Computed values

rev-vdW-DF2 predicts that SiH(CH3)3* dissociation to Si(CH3)3* + H* on Cl/Ir(111) with 7.8 Cl atoms/nm² (simulation cell of 1.03 nm² in the surface plane) (remark: this method missed its lab check on clean surfaces' barriers; the search may have missed a lower arrangement of the layer) has an activation energy from the adsorbed reactant of 0.36 eV.
DFT (r2SCAN) gives an O atom (bonded to 4 In; 3.80 Å from the defect) at interstitial H (charge -1; as a hydroxyl; nearest metals In at 2.5 Å, In at 2.5 Å, In at 2.7 Å, Zn at 2.8 Å and In at 2.9 Å) in a-InZnO (In:Zn = 1:1) (remark: such values missed their lab check; a learned potential made the glass; it may ionize in a larger cell; metals trap two of the electrons, and in HSE06 such forms are almost never as stable as charge +1) a ¹⁷O C_Q of 2.43 MHz and an asymmetry parameter η of the electric field gradient tensor of 0.79.
LAK on r²SCAN geometries gives an O atom (bonded to 1 Ga and 2 Zn; 3.15 Å from the defect) at interstitial H (charge +1; as a hydroxyl; nearest metals Zn at 2.4 Å, Zn at 2.5 Å, Zn at 2.6 Å, Zn at 3.2 Å and Zn at 3.2 Å) in a-GaZnO (Ga:Zn = 1:2) (remark: such values missed their lab check; a learned potential made the glass) a ¹⁷O C_Q of 4.26 MHz.
RPBE predicts that 5-atom tin cluster on the (111) surface of platinum (without surface reaction) (remark: the same calculation in r2SCAN+rVV10 missed its lab check) has a relative energy of the upright or heaped isomer with respect to the flat-lying isomer of 2.07 eV.
HSE06//r²SCAN+rVV10 gives the reaction HBr(g) → HBr(surface, split or whole) on rearranged configuration of clean monoclinic ZrO2(001) after HBr adsorption at 2.8 molecules/nm² (lateral cell area of 1.07 nm²) (remark: not checked against measurements; a rebuilt layer, which a real surface needn't reach) a mean energy of reaction for building up this coverage from zero of -1.75 eV and a mean ΔE_rxn from 0.9 nm⁻² up to this coverage of -1.42 eV.
r²SCAN on HSE06 geometries gives Li on the Ga site neighboring P on the N site in wurtzite gallium mononitride [P63mc] (charge state +1, total spin 1/2, approximate point group C1) (remark: this charge is never the stable one) a net unpaired spin on all gallium atoms combined of 0.12 electrons, a net unpaired spin on all lithium atoms combined of 0.02 electrons, a net unpaired spin on all nitrogen atoms combined of 0.43 electrons and a net unpaired spin on all phosphorus atoms combined of 0.44 electrons.
rev-vdW-DF2 predicts that the band of the rock of SiH2 bonded to Cl and Si (mixed with the motion of the slab's own bonds; one mode per cell) at the reacting site after the step SiH2Cl2(g) → SiH2Cl* + Cl* (at two neighbouring top atoms (bare Si and bare Si)) on otherwise hydrogen-terminated Si(111) surface (lateral cell size 1.2 nm²) (remark: not checked against measurements; the product may have lower forms) has an IR intensity per cell with the field normal to the surface of 0.4 km/mol.
binary-encounter-Bethe (BEB) theory on Hartree-Fock orbitals with an ωB97M-V threshold gives gaseous GaMe3(thf) (name: trimethyl(tetrahydrofuran)gallium) (remark: not checked against measurements) a total electron ionization cross section at 10 eV of 0.430 Å², a total electron ionization cross section at 12 eV of 1.12 Å², a total electron ionization cross section at 15 eV of 2.93 Å², a total electron ionization cross section at 20 eV of 7.90 Å², a total electron ionization cross section at 30 eV of 15.4 Å² and a total electron ionization cross section at 50 eV of 21.9 Å².
r²SCAN+rVV10//rev-vdW-DF2 predicts that atomic O on mixed-terminated (Co/Si) CoSi(100) precovered with 3.4 CO species per nm² (simulation cell of 1.17 nm² in the surface plane) (remark: the same calculation in rev-vdW-DF2 missed its lab check on clean surfaces; the energy of spin polarization is rev-vdW-DF2's; the slab's lower magnetic state isn't used) has an E_form using H2O gas and H2 gas as references of -0.50 eV and a coverage-induced change in adsorption energy from the clean surface (positive if weaker) of -0.04 eV.
DFT (r2SCAN) gives an O atom (bonded to 1 In and 2 Ga; 3.27 Å from the defect) at an O vacancy with one H 3.9 Å away (charge -1; as H on metal; the missing O was bonded to 2 Ga and 1 Zn; the metals nearest to the vacant site are Ga at 1.3 Å, Ga at 2.1 Å, In at 2.1 Å, Ga at 3.3 Å and Ga at 3.4 Å) in amorphous mixed oxide of indium, gallium and zinc in the atomic proportions 1:2:1 (remark: not checked against measurements; a learned potential made the glass; metals trap two of the electrons, and in HSE06 such forms are almost never as stable as charge +1; without the cell's charged background, about 0.2 eV higher per unit of positive charge; with the core hole its sign may differ) an O 1s binding energy shift without final-state effects, relative to the O average in the defect-free film of -0.37 eV and an O 1s binding energy shift without final-state effects, relative to the same atom in the absence of the defect of -0.35 eV.
DFT (r2SCAN) gives Sn-doped AlP (F-43m, 6.25% of Al sites substituted, 1.5×10²¹ cm⁻³) (without spin-orbit coupling, periodic arrangement of neutral dopant atoms, undoped bulk r2SCAN cell dimensions) (remark: not checked against measurements) a number of delocalised electrons contributed per dopant of 1.
r²SCAN+rVV10 predicts that HfO2 (polar orthorhombic, No. 29) doped with Y and Ta on 6.25% and 6.25% of the cation sites respectively ((001) film with ε_xx = ε_yy = -2% in the film plane, one Hf28Y2Ta2O64 SQS supercell, homogeneous reversal, former spacer layers carrying the polarization afterwards and former polar layers acting as spacers) (remark: not checked against measurements) has an energy barrier for polarization reversal of 76.5 meV per formula unit, an energy difference between the reversed and initial states at fixed dopant positions of -1.8 meV per formula unit and a spontaneous polarisation along c, taken as half the switched charge of 59.7 μC/cm2.